{"formula": "Ge₂MnTiVZr", "sg": "Pmc2₁", "xc": "r2SCAN meta-GGA", "shear modulus μ [GPa]": 82, "elastic modulus (E) [GPa]": 202}
{"formula": "Cu₅Pt₆Ti", "sg": "Cmmm", "xc": "r2SCAN meta-GGA", "shear modulus μ [GPa]": 76, "elastic modulus (E) [GPa]": 205}
{"formula": "Cr₂Zn", "sg": "P-3m1", "xc": "r2SCAN meta-GGA", "shear modulus μ [GPa]": 46, "elastic modulus (E) [GPa]": 115}
{"formula": "Mg₇Mo₂O₁₀", "sg": "C2/m", "xc": "r2SCAN+U", "shear modulus μ [GPa]": 72, "elastic modulus (E) [GPa]": 184}
{"formula": "Ni₅P₃Sr", "sg": "Cmcm", "xc": "r2SCAN meta-GGA", "shear modulus μ [GPa]": 77, "elastic modulus (E) [GPa]": 198}
{"formula": "Ga₃MnTi₄", "sg": "P4/mmm", "xc": "r2SCAN meta-GGA", "shear modulus μ [GPa]": 49, "elastic modulus (E) [GPa]": 127}
{"formula": "Fe₃(OH)₉·H₂O", "sg": "R3", "xc": "r2SCAN+U+rVV10", "shear modulus μ [GPa]": 38, "elastic modulus (E) [GPa]": 96}
{"formula": "Ag₂MgSiTe₄", "sg": "I-4", "xc": "r2SCAN+rVV10", "shear modulus μ [GPa]": 14, "elastic modulus (E) [GPa]": 37}
{"formula": "Ba2Sb2O7", "sg": "Imma", "xc": "r2SCAN meta-GGA", "shear modulus μ [GPa]": 76, "elastic modulus (E) [GPa]": 193}
{"formula": "Cu₅Li₄O₁₀", "sg": "C2/m", "xc": "r2SCAN meta-GGA", "shear modulus μ [GPa]": 46, "elastic modulus (E) [GPa]": 117}
{"formula": "AlFe₂Ga", "sg": "I4/mmm", "xc": "r2SCAN meta-GGA", "shear modulus μ [GPa]": 79, "elastic modulus (E) [GPa]": 198}
{"formula": "As₃Fe₄GeLi₄", "sg": "P4mm", "xc": "r2SCAN meta-GGA", "shear modulus μ [GPa]": 34, "elastic modulus (E) [GPa]": 84}